rhombohedral Li₂NpZrO₆ in R3 was studied in r²SCAN, where its Np spin moment magnitude (with SOC) equals 0.95 Bohr magnetons. orthorhombic Ac₃US₇ in Cmcm was studied in r²SCAN+rVV10, where its U spin moment magnitude (with SOC) equals 1.08 Bohr magnetons. Within r²SCAN, V6Mn5Ir in Immm is found to have a Mn spin moment magnitude (with SOC) of 2.91 Bohr magnetons, an Ir spin moment magnitude (with SOC) of 0.44 Bohr magnetons and a net spin magnetic moment including spin–orbit interaction of 1.19 μB per formula unit. Within r²SCAN, orthorhombic UMnB₄ in Pbam is found to have a U spin moment magnitude (with SOC) of 1.25 Bohr magnetons and a Mn spin moment magnitude (with SOC) of 1.63 Bohr magnetons. monoclinic K₂BaNpSe₄ in P2/m was studied in r²SCAN+rVV10, where its Np spin moment magnitude (with SOC) equals 2.91 Bohr magnetons and its net spin magnetic moment including spin–orbit interaction equals 2.88 μB per formula unit. Cs3W2Cl9 in P63/mmc was studied in r²SCAN+U+rVV10, where its W spin moment magnitude (with SOC) equals 1.75 Bohr magnetons. Within r²SCAN, hexagonal Co₂ZrSn in P6₃/mmc is found to have a Co spin moment magnitude (with SOC) of 1.45 Bohr magnetons. Within r²SCAN, cubic HfFeCoIn in F4̄3m is found to have a Fe spin moment magnitude (with SOC) of 2.26 Bohr magnetons and a Co spin moment magnitude (with SOC) of 1.40 Bohr magnetons.